Calculated properties

compound; symmetry; theory; shear modulus [GPa]; Young's modulus [GPa]; Poisson ratio; density [g/cm³]; hydrostatic bulk modulus [GPa]; universal anisotropy index
trigonal Mn₅Mg₇O₁₂; P3m1, trigonal; r2SCAN+U; 99.5; 248; 0.25; 4.41; 163; 0.16
Ca2HgSn; Fm-3m; r2SCAN meta-GGA; 31.2; 74.1; 0.19; 5.93; 39.8; 0.01
Li5Nb6O18; P1; r2SCAN meta-GGA; 63.3; 158; 0.25; 4.57; 104; 0.13
Zn3Mn3O8; C2/m; r2SCAN+U; 65.8; 176; 0.33; 5.49; 177; 0.75
tetragonal GaPt₉Fe₂; P4/mmm, tetragonal; r2SCAN meta-GGA; 87.2; 234; 0.34; 18.2; 246; 0.30
cubic AlZnRhNi; F4̄3m, cubic; r2SCAN meta-GGA; 43.2; 120; 0.39; 8.42; 189; 17
NdTaO4; P2/c; r2SCAN meta-GGA; 71.7; 187; 0.30; 8.13; 156; 0.25
cubic Zr₇Mg; Fm3̄m, cubic; r2SCAN meta-GGA; 31.4; 83.7; 0.33; 5.97; 83.6; 0.42
orthorhombic Cu₂LaSr₃O₈; Amm2, orthorhombic; r2SCAN meta-GGA; 70.8; 181; 0.28; 5.99; 134; 0.04
CaFe2Ga9; P6/mmm; r2SCAN meta-GGA; 47.8; 120; 0.26; 6.42; 79.4; 0.26
ErNi4Cd; F-43m; r2SCAN meta-GGA; 71.0; 184; 0.30; 10.3; 150; 0.11
tetragonal Fe₂La₂GeSi; P4mm, tetragonal; r2SCAN meta-GGA; 30.4; 79.2; 0.30; 6.43; 65.8; 1.0